PBE+D3(BJ) predicts that the point defect $\mathrm{Sn_{Bi}}$ (site 3 of 3) in Bi$_{3}$Sb$_{3}$SeTe$_{8}$ [P1, no. 1] (sublattice concentration 1/6) has a cell length a of 4.274 angstrom, a unit-cell edge length b of 10.34 angstrom, a cell length c of 11.33 angstrom, a doped-site bond distance d$_{avg}$, averaged over the 6 nearest neighbours of 3.123 angstrom and a ΔV/V (per-atom volumes) of -0.836 %.

DFT-PBEsol gives Ni4GaAl3 [P4/mmm] a cell length a of 5.711 angstrom and a cell length c of 2.883 angstrom.

DFT-PBE predicts that Sn substituting for Ga in zinc-blende GaSb [F-43m] (12.5% Sn) has a cell length a of 6.309 angstrom, a doped-site bond distance d$_{avg}$, averaged over the 4 nearest neighbours of 2.871 angstrom and a ΔV/V (per-atom volumes) of 4.596 %.

DFT (r2SCAN) gives the point defect $\mathrm{Mg_{Li}}$ in B1 LiCl (sublattice concentration 1/27) a cell length a of 5.156 angstrom, a doped-site bond distance d$_{avg}$, averaged over the 6 nearest neighbours of 2.743 angstrom and a ΔV/V (per-atom volumes) of 2.584 %.